According to PET-MAD-S 1.6 (machine-learned potential), PbSi$_6$C$_3$Ge$_4$ (space group R3m, No. 160) has a lowest optical phonon at the zone centre (negative if imaginary) of 35.40 cm⁻¹.
At the MACE-MPA-0 (machine-learned potential) level, CuCdO$_2$ (space group I$\bar{4}$2d, No. 122) shows a lowest optical phonon at the zone centre (negative if imaginary) of 78.08 cm⁻¹.
At the PET-OMat-S (machine-learned potential) level, Mg$_6$S$_5$Se (space group C222, No. 21) shows a lowest optical phonon at the zone centre (negative if imaginary) of 88.97 cm⁻¹.
At the DFT (r2SCAN) level, AlCoIrMn (space group P4/nmm, No. 129) shows a lowest optical phonon at the zone centre (negative if imaginary) of 103.8 cm⁻¹.
At the EAM (force field) level, Co$_4$WTa (space group P$\bar{3}$m1, No. 164) shows a lowest optical phonon at the zone centre (negative if imaginary) of 56.68 cm⁻¹.
According to hybrid DFT (HSE06), AlRh$_3$Gd$_2$ (space group R$\bar{3}$m, No. 166) has a lowest optical phonon at the zone centre (negative if imaginary) of 83.02 cm⁻¹.
According to DFT-PBEsol, Cu$_3$Ni$_{12}$Co (space group P4/mmm, No. 123) has a lowest optical phonon at the zone centre (negative if imaginary) of 85.89 cm⁻¹.
At the DFT-PBEsol level, cubic dimagnesium germanide shows a lowest optical phonon at the zone centre (negative if imaginary) of 217.4 cm⁻¹.
According to DFT-PBEsol, UNiGa5 (space group P4/mmm) (remark: not the ground state) has a lowest optical phonon at the zone centre (negative if imaginary) of 99.63 cm⁻¹.
At the SevenNet-l3i5 (machine-learned potential) level, CsCrAs2S7 (space group C2) (remark: not the ground state) shows a lowest optical phonon at the zone centre (negative if imaginary) of 26.10 cm⁻¹.
According to DFT-PBEsol, Sn$_3$In$_5$ (space group P4/mmm, No. 123) has a lowest optical phonon at the zone centre (negative if imaginary) of 26.66 cm⁻¹.
At the rVV10 level, C18H18Br2N2O2 (space group P-1) shows a lowest optical phonon at the zone centre (negative if imaginary) of 35.82 cm⁻¹.